RPBE run on PdNiGeSi (Pm), neutral Ge-on-Pd antisite (site 1 of 2), 32-atom cell finished: density of states within about 0.4 eV of the Fermi level = 0.330 states/eV per atom
PBEsol run on tetragonal In₃Ta (P4/mmm, No. 123) finished: density of states within about 0.4 eV of the Fermi level = 0.509 states/eV per atom
r²SCAN run on trigonal NNbTa (P31m, No. 157), neutral niobium-on-tantalum antisite defect (Nb_Ta), 27-atom supercell finished: density of states within about 0.4 eV of the Fermi level = 0.377 states/eV per atom
vdW-DF-cx run on HfZrMo2Si2 (Pmc21) finished: density of states within about 0.4 eV of the Fermi level = 0.463 states/eV per atom
PBEsol run on orthorhombic barium digermanide (Fddd, No. 70) finished: density of states within about 0.4 eV of the Fermi level = 0.366 states/eV per atom
PBE run on monoclinic C₂GeSi₃ (P2₁, No. 4), arsenic-for-carbon substitution (As_C) (site 1 of 2), 1/8 substitution finished: density of states within about 0.4 eV of the Fermi level = 0.169 states/eV per atom
PBEsol run on orthorhombic MoS₈Ta₂W (Pmm2, No. 25) finished: density of states within about 0.4 eV of the Fermi level = 0.405 states/eV per atom
WC run on LuRh3B2 (P6/mmm) finished: density of states within about 0.4 eV of the Fermi level = 0.369 states/eV per atom
r²SCAN run on Re2WMoO12 (P4mm) finished: density of states within about 0.4 eV of the Fermi level = 0.155 states/eV per atom
LDA run on cubic Al₄Cu₃Ni (Im3̄m, No. 229) finished: density of states within about 0.4 eV of the Fermi level = 0.238 states/eV per atom
PBEsol run on Ta5NbC3 (Cm), V substituting for Ta (site 1 of 5), 5% V finished: density of states within about 0.4 eV of the Fermi level = 0.338 states/eV per atom
PBE run on hexagonal Ni₅Y (P6/mmm, No. 191), iron-for-nickel substitution (Fe_Ni) (6-fold site), 10% Fe doping finished: density of states within about 0.4 eV of the Fermi level = 1.094 states/eV per atom, spin polarisation near the Fermi level = -38.21 %, net spin moment of the cell = 5.278 μB, largest spin moment on one atom = 2.523 μB